Computed values

| crystal | symmetry | functional | least direct gap by G0W0 from r2SCAN [eV] | excess of the least direct gap over the band gap by G0W0 from r2SCAN [eV] |
|---|---|---|---|---|
| H1 Li1 O4 S1 | P1, No. 1 | G0W0 from r2SCAN | 10.18 | 0.15 |